First-principles data

According to LDA, a neutral vacancy on the silver sublattice in tetragonal AgGeMg2Te4 (space group I-42m) (pure-element reservoirs, 32-atom supercell) (remark: doubtful: it includes the strain energy of another functional's geometry) has a defect formation energy of 0.25 eV.
According to PBEsol, tetragonal Cl2CsK4O2Rb (space group P4/m) has an energy of formation of -1.41 eV/atom.
According to vdW-DF-cx, a neutral vacancy on the calcium sublattice in tetragonal CaGeRhSi2 (space group I4mm) (pure-element reservoirs, 25-atom supercell) (remark: doubtful: it includes the strain energy of another functional's geometry) has a defect formation energy of 3.76 eV.
At the r2SCAN+rVV10 level, silicon-site aluminum (site 5 of 6) in trigonal GeSi3Sn2 (space group P3m1) (on 1 of 18 sublattice sites) shows a substitution energy of 0.25 eV.